DFT results

Q: What does DFT (r2SCAN) give for tetragonal LaAg2SbO2Se2 (P4mm, tetragonal) (remark: doubtful: the gap is so narrow that the bands may be inverted)?
A: The orientationally averaged effective hole mass (harmonic average) is 0.624 m0.

Q: What does DFT-PBEsol give for HgGaN3O6 (R3) (remark: doubtful)?
A: The orientationally averaged effective hole mass (harmonic average) is 2.130 m0.